{"formula": "HgGe15Si16S48", "sg": "#1", "xc": "r²SCAN+D4", "bulk modulus [GPa]": 18}
{"formula": "Hf3Tc2Pd", "sg": "P4/mmm", "xc": "r2SCAN meta-GGA", "bulk modulus [GPa]": 182}
{"formula": "CdNi2TeO6", "sg": "R3", "xc": "r2SCAN meta-GGA", "bulk modulus [GPa]": 165}
{"formula": "CaRe2O8", "sg": "#164", "xc": "r²SCAN+rVV10", "bulk modulus [GPa]": 29}
{"formula": "NaAsS2", "sg": "#148", "xc": "r²SCAN+rVV10", "bulk modulus [GPa]": 18}
{"formula": "Ba5Bi3O", "sg": "Pnma", "xc": "r2SCAN meta-GGA", "bulk modulus [GPa]": 27}
{"formula": "Sc2Sn2O7", "sg": "#59", "xc": "r²SCAN+rVV10", "bulk modulus [GPa]": 200}
{"formula": "Y2GeS", "sg": "#141", "xc": "r2SCAN meta-GGA", "bulk modulus [GPa]": 79}